Experimentally, Cl2Sr (Fm-3m) has a refractive index of 1.65 (at 589 nm). With DFT (r2SCAN), we obtain for fluorite-type Cl2Sr (at the r2SCAN+D4 geometry) (remark: of the electrons alone, at long wavelengths) a n of 1.67 and a birefringence of 0.000.

Calculations on the mercury indium telluride HgIn2Te4 [I-42m] (at the r2SCAN+D4 geometry) with DFT (r2SCAN) (remark: of the electrons alone, at long wavelengths) yield a n of 3.12 and a birefringence of 0.0260.

Experiment gives NdO4P (P21/c) a refractive index of 1.795 (monazite, at 589 nm, middle principal value, natural mineral). Calculations on monazite NdO4P with DFT-PBEsol (remark: of the electrons alone, at long wavelengths) yield a n of 1.89 and a birefringence of 0.0794.

Experiment gives Ca2MgO7Si2 (P-421m) a refractive index of 1.633 (akermanite, at 589 nm) and a size of the birefringence of 0.006 (åkermanite). With B3LYP, we obtain for åkermanite (Ca2MgO7Si2) (remark: of the electrons alone, at long wavelengths) a n of 1.62 and a birefringence of 0.0104.

Calculations on the barium nickel tantalum oxide Ba3NiTa2O9 [P-3m1] with revPBE (remark: of the electrons alone, at long wavelengths) yield a n of 2.30 and a birefringence of 0.0101.

Calculations on the indium bromide InBr [Cmcm] (geometry optimized at the r²SCAN+rVV10 level) with DFT (r2SCAN) (remark: of the electrons alone, at long wavelengths) yield a n of 2.73 and a birefringence of 0.365.

Calculations on the sodium tungsten oxide Na2W2O7 [Cmce] (geometry optimized at the r²SCAN+rVV10 level) with DFT (r2SCAN) (remark: of the electrons alone, at long wavelengths) yield a n of 1.77 and a birefringence of 0.200.

Experimentally, Nb2O7Sr2 (Cmc21) has a refractive index of 2.16 (at 589 nm, middle principal value). With revPBE, we obtain for layered perovskite Nb2O7Sr2 [Cmc21] (remark: of the electrons alone, at long wavelengths) a n of 2.12 and a birefringence of 0.163.